When an O atom (bonded to 2 In and 1 Ga; 1.94 Å from the defect) at interstitial H (charge -1; as a hydroxyl; nearest metals In at 2.6 Å, In at 2.7 Å, In at 2.9 Å, Ga at 3.1 Å and In at 3.3 Å) in low-density a-InGaZnO₄ model with ρ = 5.53 g·cm⁻³ is calculated with r²SCAN (remark: not checked against measurements; a learned potential made the glass; metals trap two of the electrons, and in HSE06 such forms are almost never as stable as charge +1; without the cell's charged background, about 0.2 eV higher per unit of positive charge; with the core hole its sign may differ), the initial-state ΔBE(O 1s) vs. the O mean in the defect-free film is -0.15 eV and the initial-state O 1s core-level shift (CLS) from the same atom's binding energy in the pristine structure is 0.26 eV. When the etch step (*O)3Si(OH) + H2O(g) → (*O)2Si(OH)2 + *OH (H2O breaking the Si-O back bond) on α-cristobalite SiO₂(101) with 4.9 ≡Si-OH per nm² (one OH per surface Si bearing it) (1.63 nm² slab cell) is calculated with r2SCAN+rVV10 (remark: not checked against measurements), the pre-reaction adsorption energy, negative for a bound state is -0.73 eV, the product energy with respect to the separated reactants is 0.30 eV and the ΔE_rxn (separated reactants → product, most favourable site found) is -0.16 eV. We ran r2SCAN ΔSCF on r2SCAN+rVV10 geometries on a C atom (in C6H6N; bonded to H and 2 C, and to W of the surface; C-C 1.46 to 1.47 Å, C-surface W 2.18 Å; one of 3 alike) of the adsorbed product of the step aniline → NHPh* + H* (aniline dissociates at a bond to H) on bare W(110) (coverage 0.88 per nm²) (remark: not checked against measurements; the product may have lower forms) and found that its C 1s binding energy shift vs. gaseous aniline (reference C bonded to H and 2 C, bond lengths to non-H atoms 1.39 and 1.40 Å) after adding the work function of the surface without the adsorbate is -1.02 eV, its initial-state part of the C 1s shift (relative to C bonded to H and 2 C in gaseous aniline, 1.39 and 1.40 Å from its heavy neighbours, after adding the adsorbate-free surface's work function) is 1.73 eV and its final-state (screening) part of the C 1s shift (relative to C bonded to H and 2 C in gaseous aniline, 1.39 and 1.40 Å from its heavy neighbours, after adding the adsorbate-free surface's work function) is -2.75 eV. When AlHI₂* → AlI₂* + H* on Mo(110) is calculated with harmonic transition-state theory on RPBE//rev-vdW-DF2 (remark: a bond is so stretched that an adsorbate may be little more than its pieces; no saddle, as the path falls straight to the products; a reactant or product has no intact minimum; further bonds break past the saddle), the lg(k_fwd/s⁻¹) at 200 °C is 11.6, the lg(k_fwd/s⁻¹) at 300 °C is 11.8 and the lg(k_fwd/s⁻¹) at 400 °C is 12.0. We ran one-shot HSE06 on r2SCAN+rVV10 orbitals and geometries on a free-standing (010) film of 6 cation layers cut from polar orthorhombic (Pca21) ZrO2 (polar axis c, with 2 × (O replaced by 2 F) on each face per 27 Å² cell) (remark: not checked against measurements; it may have no barrier to the lower form; only metastable) and found that its specific surface energy (mean of both faces, relative to the crystal and free HF and H2O at 0 K) is -1.0 J m⁻², its excess energy over the bulk monoclinic (P21/c) polymorph and free HF and H₂O molecules at 0 K is -214.7 meV per cation, its total-energy change per oxygen atom of the bare film replaced by 2 F, with uptake of HF and release of H₂O (exothermic if negative) is -2.294 eV and its change in ionization potential relative to the bare film (from the bulk VBM, averaged over both surfaces) is 1.19 eV. When the step RuCl₄* + H* → RuCl₃* + HCl* on RuAl(100) with Al termination is calculated with harmonic transition-state theory on RPBE//rev-vdW-DF2 (remark: only an estimate, as no saddle converged), the common logarithm of the rate constant of the forward reaction in s⁻¹ per site, at 200 °C and unit coverages is -12.3, the common logarithm of the rate constant of the forward reaction in s⁻¹ per site, at 300 °C and unit coverages is -7.5 and the common logarithm of the rate constant of the forward reaction in s⁻¹ per site, at 400 °C and unit coverages is -4.1. When the etch step (*Si)2(*SiF)SiF + MeOH(g) → (*Si)2(*SiF)Si(OCH3) + HF(g) (MeOH replacing F) on F-terminated Si(100)-(2×1) (one F per dimer atom) (A_cell = 1.18 nm²) is calculated with r2SCAN+rVV10 (remark: not checked against measurements), the pre-reaction adsorption energy (negative = favorable) is -0.59 eV, the ΣE(isolated products) − ΣE(isolated reactants) is 0.14 eV, the relative energy of the adsorbed product state (separated reactants = 0) is -0.46 eV and the E_des of the gaseous product is 0.60 eV. We ran HSE06 on r2SCAN+rVV10 geometries on Hf₀.₅Zr₀.₅O₂ (polar orthorhombic, No. 29) doped with Ca and W on 6.25% and 6.25% of the cation sites respectively (0 GPa, one Hf₁₄Zr₁₄Ca₂W₂O₆₄ quasirandom supercell, spatially uniform +P to −P switching, tetragonal pathway) and found that its calculated E_gap (at the transition state) is 4.2 eV.